Computed values

With DFT (r2SCAN), we obtain for AgCuHgZnBr6 in C2, #5 a r2SCAN electronic dielectric constant of 4.22. With DFT (r2SCAN), we obtain for TlNbO2F2 in Cc, #9 a r2SCAN electronic dielectric constant of 3.79.